Calculated properties

Compound & Symmetry & Method & Result \\
\hline
SnNb$_4$B$_3$ & P6$_3$/mmc, hexagonal & r2SCAN meta-GGA & rigidity modulus 122 GPa; Young's modulus 302 GPa; Poisson's ratio ν 0.24; ρ$_{calc}$ 7.58 g cm⁻³; bulk modulus −V(∂P/∂V) 193 GPa; universal anisotropy 0.14 \\
Sr3Pd2Zn3 & Cmcm & r2SCAN meta-GGA & interband part of Im ε(ω) at a photon energy of 0.5 eV 80; interband part of Im ε(ω) at a photon energy of 0.75 eV 53; interband part of Im ε(ω) at a photon energy of 1 eV 36; interband part of Im ε(ω) at a photon energy of 1.25 eV 26; interband part of Im ε(ω) at a photon energy of 1.5 eV 17; interband part of Im ε(ω) at a photon energy of 2 eV 13 \\
BiPd$_4$Sb & C2/m, monoclinic & r2SCAN meta-GGA & L* value 77; CIE a* 4; CIELAB b* (+ yellow, − blue) -1; CIELAB chroma 4 \\
CuAgZn & P4/nmm & r2SCAN meta-GGA & Cu 3d partial density of states at the Fermi level per eV per Cu atom 0.077; Ag 4d partial density of states at the Fermi level per eV per Ag atom 0.036; Zn 3d partial density of states at the Fermi level per eV per Zn atom 0.006 \\
ScRbP$_2$S$_6$ & Fdd2, orthorhombic & r2SCAN+rVV10 & formation energy from the elements -1.03 eV per atom \\
Y2Ni5Zn5 & Pmmm & r2SCAN meta-GGA & Bader volume averaged over Y sites 15.4 Å³; Bader volume averaged over Ni sites 15.1 Å³; Bader volume averaged over Zn sites 14.0 Å³ \\
Cs$_4$GeSe$_4$ & P4$_2$/nmc, tetragonal & r2SCAN+rVV10 & atomic volume 40.0 A^3/atom \\
PdNi$_2$La$_2$ & P4/mbm, tetragonal & r2SCAN meta-GGA & ω$_p$ 3.48 eV; square root of the mean-square Fermi velocity 3.95 ×10⁵ m/s; bulk resistivity × electron mean free path 16.9 ×10⁻¹⁶ Ω m²; minimum plasma energy ħω_p 3.21 eV; largest intraband plasma frequency 3.98 eV; ρλ product along the best axis 13.5 ×10⁻¹⁶ Ω m² \\